Simulation summary

Ti diffusion along the (21-31) twin boundary in hcp Ru | PBEsol (remark: the same calculation in r2SCAN missed its lab check; may depend on the cell's width) | Em of the Ti interstitial/interstitialcy along [-12-1-3]: 1.35 eV | migration barrier of the Ti interstitial or interstitialcy (in the plane, perpendicular to [-12-1-3]): 1.59 eV